crystal & space group & case & theory & remark & result & measured \\
\hline
YBiO₂I₂ & P4mm & atomically thin sheet, 2L & rVV10 & - & calculated band-gap energy 1.54 eV & - \\
Y₈As₃Te₄Se & R3̄m & neutral missing Te atom (VTe) (site 2 of 2), supercell size: 32 atoms, reference: pure elements & HSE06 hybrid DFT & doubtful: it includes the strain energy of another functional's geometry & formation energy E_f 3.87 eV & - \\
Ca2Ni2Ge & - & (100) film, about 9 Å thick (on the ordered crystal's own axes) & HSE06 hybrid DFT & - & workfunction 2.83 eV & - \\
TiCoPtAl & I-4m2 & Zr substituting for Ti, 1 in 8 & r2SCAN meta-GGA & - & substitution energy E_sub 0.42 eV & - \\
dinickel silicide & P4/nmm & (100) surface, thickness t = 15.3 Å & HSE03 & - & workfunction 4.75 eV & Ni2Si (Pnma): work function 4.94 eV \\
Sc₂SbS & Pnma & (001) surface, thickness t = 13.1 Å & DFT (PBEsol) & - & DOS near EF (about ±0.2 eV) 0.801 states/eV per atom & - \\
RuAgBi₂O₆ & R3 & neutral H at an interstitial site (Hᵢ), supercell size: 30 atoms, reference: pure elements & r2SCAN meta-GGA & - & formation energy E_f -0.49 eV & - \\
Ag₂CuInS₄ & I4̄ & (100) surface, thickness t = 8.4 Å & r2SCAN meta-GGA & - & mean nearest-neighbour (NN) spacing 2.302 Å; geometric slab thickness excluding atomic radii 9.053 Å; minimum distance between any two atoms 2.074 Å & - \\
CaPd4P2 & P42/mnm & - & r2SCAN meta-GGA & - & DOS near EF (about ±0.4 eV) 0.496 states/eV per atom & - \\
Zr₄Zn₂S & C2/m & - & DFT (PBEsol) & - & DOS near EF (about ±0.2 eV) 0.827 states/eV per atom & - \\
Be₂H₃BO₅ & P1 & atomically thin sheet, 1 ML & r²SCAN+D3(BJ) & - & calculated smallest direct gap 4.133 eV & - \\
A15 V₃Au & - & Li-for-Au substitution (Li_Au), 1 out of 8 & HSE06 hybrid DFT & - & DOS near EF (about ±0.4 eV) 0.757 states/eV per atom & - \\
MoPt & P4/mmm & (101) surface, 6.8 Å film & r2SCAN meta-GGA & - & specific surface energy 2.39 J/m2 & - \\
Sr₂MgPd₃Ge₄ & P4̄m2 & - & BEEF-vdW & - & DOS near EF (about ±0.4 eV) 0.486 states/eV per atom & - \\
Sr₂CaAg₂ & P4/mbm & neutral Ag self-interstitial (Agᵢ), periodic cell with 30 atoms & AM05 & - & DOS near EF (about ±0.4 eV) 0.640 states/eV per atom & - \\
Ba₂Ga₃Si & P6̄m2 & Sb-for-Si substitution (SbSi), 1 out of 4 & optB88-vdW & doubtful: it includes the strain energy of another functional's geometry & substitution energy E_sub -0.75 eV & - \\
Rh₂Pd & P3̄m1 & Ag-for-Pd substitution (AgPd), 1 out of 9 & r2SCAN meta-GGA & - & DOS near EF (about ±0.4 eV) 1.508 states/eV per atom & - \\
Bi₂PoSe₂ & R3m & atomically thin sheet, 1 ML & r²SCAN+D3(BJ) & - & mean nearest-neighbour (NN) spacing 3.000 Å; geometric thickness (center to center of the outermost atoms) 7.162 Å; lattice parameter along the a axis 4.239 Å & - \\
titanium aluminum carbide 312 MAX phase & - & Pt-for-Al substitution (PtAl), 1 out of 8 & r²SCAN+rVV10 & - & DOS near EF (about ±0.4 eV) 0.349 states/eV per atom & - \\
CoNiCu2 & R3m & - & EAM (force field) & - & bulk elastic modulus 141 GPa & - \\
SrCuNiF6 & C2 & - & r2SCAN meta-GGA & - & highest spin magnetic moment among all atomic sites 1.756 Bohr magnetons & - \\
Zn₅SSe₃Te & R3m & As-for-S substitution (AsS), 1 out of 4 & DFT-LDA & doubtful: it includes the strain energy of another functional's geometry & substitution energy E_sub 1.94 eV & - \\
BaY₃Ru & P6₃/mmc & (101̄0) surface, thickness t = 20.2 Å & r²SCAN+rVV10+SOC & doubtful: it includes the strain energy of another functional's geometry & specific surface energy 0.70 J/m2 & - \\
gallium(II) sulfide & R3̄m & vanadium-for-S substitution, dopant: V, 12.5% & rVV10 & - & cell spin magnetic moment 1 Bohr magnetons; highest spin magnetic moment among all atomic sites 1.119 Bohr magnetons & - \\